- ZrMoO6 [Pmm2, #25], -1% equibiaxial strain in (100): PBEsol a-axis length 3.870 angstrom, unit-cell parameter b 7.691 angstrom, lattice parameter c 4.081 angstrom, mass per unit volume 3.871 g cm⁻³, mean nearest-neighbour (NN) spacing 1.888 angstrom, minimum first-shell coordination distance d_min of Mo 1.728 angstrom
- MgW [Cmmm, #65], -1% equibiaxial strain in (010): PBEsol a-axis length 3.321 angstrom, unit-cell parameter b 4.245 angstrom, lattice parameter c 4.651 angstrom, mass per unit volume 10.54 g cm⁻³, mean nearest-neighbour (NN) spacing 2.695 angstrom, minimum first-shell coordination distance d_min of Mg 2.695 angstrom